Computed values

Within r²SCAN+rVV10, the reaction Hf-O + H2S → Hf-SH + H-O of one molecule with one Hf-O bond in HfSiO4 in the amorphous state (at one 2.02 Å bond picked as typical, with the attacked Hf bonded to 6 O, and the leaving O to 3 Hf at angles of 113° and 147° to the bond, in the product) (remark: a learned potential made the glass; other bonds change too; the attacked bond doesn't fully break) is found to have a distance between the attacked Hf and the leaving O of 2.50 Å, a r(Hf_attacked–S_molecule) of 2.69 Å, a distance between the attacking molecule's sulfur and the transferring hydrogen of 2.63 Å and a separation between the departing oxygen and the hydrogen being transferred of 0.98 Å.
The reaction Hf-O + NH3 → Hf-NH2 + H-O of one molecule with one Hf-O bond in amorphous HfAl2O5 (at one 2 Å bond picked as typical, with the attacked Hf bonded to 7 O, and the leaving O to 1 Al and 2 Hf at angles of 103° and 121° to the bond, in the product) was studied in r²SCAN+rVV10 (remark: a learned potential made the glass; other bonds change too; the attacked bond doesn't fully break), where its distance between the attacked Hf and the leaving O equals 2.15 Å, its r(Hf_attacked–N_molecule) equals 2.15 Å, its distance between the attacking molecule's nitrogen and the transferring hydrogen equals 2.84 Å and its separation between the departing oxygen and the hydrogen being transferred equals 1.01 Å.
The reaction Hf-O + HBr → Hf-Br + H-O of one molecule with one Hf-O bond in Hf2Si2O5N2 in the amorphous state (at one 2.05 Å bond picked for a low transition state, with the attacked Hf bonded to 4 O and 1 N, and the leaving O to 1 Si and 1 Hf at an angle of 139° to the bond, in the product) was studied in r²SCAN+rVV10 (remark: a learned potential made the glass; other bonds change too; the molecule splits at another bond first; the attacked bond doesn't fully break), where its distance between the attacked Hf and the leaving O equals 2.32 Å, its r(Hf_attacked–Br_molecule) equals 3.20 Å, its distance between the attacking molecule's bromine and the transferring hydrogen equals 3.26 Å and its separation between the departing oxygen and the hydrogen being transferred equals 0.98 Å.